With dielectric-dependent range-separated hybrid r²SCAN, we obtain for Si adsorbed on free-standing single-layer 2H-WSe2 (remark: such values missed their lab check) a double donor level (2+/+) above E_v of 0.37 eV, a double donor level (2+/+) below E_c of 2.20 eV, a (+2/+1) charge transition level relative to the vacuum level of -5.39 eV, a donor level (+/0) above E_v of 0.89 eV, a donor level (+/0) below E_c of 1.69 eV and a (+1/0) charge transition level relative to the vacuum level of -4.88 eV.
With HSE06 hybrid DFT, we obtain for the point defect Ge_Te in trigonal Te (space group P3_121, no. 152) (remark: an unsure finite-size correction; spin-orbit coupling matters here, and is left out; may be too deep; this method missed its lab check) a double acceptor level (-/2-) above E_v of 0.03 eV and a double acceptor level (-/2-) below E_c of 0.70 eV.
Calculations on the point defect P_i in alpha-Ga2O3 with DD-RSH-CAM (remark: a lower state may be missing; an unsure finite-size correction; the host's gap may be too wide; this method missed its lab check) yield a transition level (5+/3+) above E_v of 3.33 eV and a transition level (5+/3+) below E_c of 2.58 eV.
Calculations on the point defect As_O in HfSiO4 (space group I4_1/amd, no. 141) with HSE06 hybrid DFT (remark: an unsure finite-size correction; the host's gap may be too narrow; not checked against measurements) yield a transition level (5+/3+) above E_v of 2.66 eV and a transition level (5+/3+) below E_c of 4.56 eV.
With r²SCAN with HSE06 band edges, we obtain for the point defect Pd_i in bixbyite In2O3 (remark: a lower state may be missing; less sure for a partly filled d or f shell; the host's gap may be too narrow) a double donor level (2+/+) above E_v of 2.01 eV, a double donor level (2+/+) below E_c of 0.59 eV, a donor level (+/0) above E_v of 2.54 eV and a donor level (+/0) below E_c of 0.07 eV.
With rev-vdW-DF2, we obtain for hydrogen adatom on free-standing single-layer 1T-ZrS2 (remark: depends on the cell's size; the same atoms are lower as another defect; such values missed their lab check) an acceptor level (0/-) above E_v of 1.69 eV, an acceptor level (0/-) below E_c of -0.56 eV and a (0/-1) charge transition level relative to the vacuum level of -4.90 eV.
Calculations on the point defect B_i in beta-Si3N4 with G0W0@r²SCAN + r²SCAN relaxation energies (remark: a lower state may be missing; the guest may have taken a host atom's site; the host's gap may be too narrow; not converged with the cell's size; not checked against measurements) yield a double donor level (2+/+) above E_v of 1.67 eV and a donor level (+/0) above E_v of 3.85 eV.
With r2SCAN meta-GGA, we obtain for substitutional N at the O site in a-InGaZnO with In:Ga:Zn = 1:1:4 (on a fourfold-coordinated O site with Zn neighbors at 1.99, 2.03, 2.04 and 2.09 Å in the defect-free host) (remark: a learned potential made the glass; not checked against measurements, and a related check on crystals missed; one site in one model) a transition level (+/-) above E_v of 0.38 eV.
Calculations on Sn substituting for W in free-standing monolayer 2H-WS2 with r²SCAN+rVV10+SOC (remark: such values missed their lab check) yield a donor level (+/0) above E_v of -0.06 eV, a donor level (+/0) below E_c of 1.77 eV, a (+1/0) charge transition level relative to the vacuum level of -5.78 eV, an acceptor level (0/-) above E_v of 0.88 eV, an acceptor level (0/-) below E_c of 0.84 eV and a (0/-1) charge transition level relative to the vacuum level of -4.85 eV.
With G0W0@r²SCAN + r²SCAN relaxation energies, we obtain for the point defect In_Al in YAl3N4 (space group Cm, no. 8) (ordered alloy, Wyckoff position 2a, coordinated by 4 N at an average distance of 1.96 Å) (remark: a charge may not be stable; a lower state may be missing; the host's gap may be too narrow; not converged with the cell's size; not checked against measurements) a transition level (0/2-) above E_v of 3.69 eV.
With rev-vdW-DF2, we obtain for Cu on In's site in free-standing monolayer InSe (remark: such values missed their lab check) an acceptor level (0/-) above E_v of 1.21 eV, an acceptor level (0/-) below E_c of 0.25 eV, a (0/-1) charge transition level relative to the vacuum level of -4.95 eV, a double acceptor level (-/2-) above E_v of 2.04 eV, a double acceptor level (-/2-) below E_c of -0.58 eV and a (-1/-2) charge transition level relative to the vacuum level of -4.12 eV.
With HSE06 hybrid DFT, we obtain for carbon-site erbium in 3C-SiC (space group F-43m, no. 216) (remark: a less sure level; not checked against measurements; 4f levels left out) a triple donor level (3+/2+) above E_v of 1.08 eV and a triple donor level (3+/2+) below E_c of 1.15 eV.
Calculations on the point defect Mo_i in tetragonal rutile SnO2 with HSE06 hybrid DFT (remark: a lower state may be missing; less sure for a partly filled d or f shell; the host's gap may be too narrow; the guest may have taken a host atom's site; this method missed its lab check) yield a transition level (5+/3+) above E_v of 1.25 eV and a transition level (5+/3+) below E_c of 1.61 eV.
With DD-RSH-CAM, we obtain for the point defect F_i in wurtzite InN (space group P6_3mc, no. 186) (remark: an unsure finite-size correction; a lower state may be missing; this method missed its lab check) a transition level (+/-) above E_v of 0.28 eV and a transition level (+/-) below E_c of 0.40 eV.
Calculations on the point defect Ce_Zr in ZrO2 (space group Pca2_1, no. 29) with r²SCAN with HSE06 band edges (remark: less sure for a partly filled d or f shell; the carriers may be the host's own; a charge may not be stable; the host's gap may be too narrow; not checked against measurements) yield a transition level (2+/0) above E_v of 0.58 eV and a transition level (2+/0) below E_c of 4.92 eV.
In the lab, CdS (P63mc) shows a defect level below the conduction band of 0.03 eV (for Al, donor, Cd site) and a defect level below the conduction band of 0.03 eV (for Al, donor, on Cd site). Calculations on the point defect Al_Cd in wurtzite CdS (space group P6_3mc, no. 186) with r²SCAN+rVV10 with HSE06 band edges + a hydrogenic model with r²SCAN's band mass (remark: this method missed its lab check) yield a donor level (+/0) above E_v of 2.20 eV and a donor level (+/0) below E_c of 0.03 eV.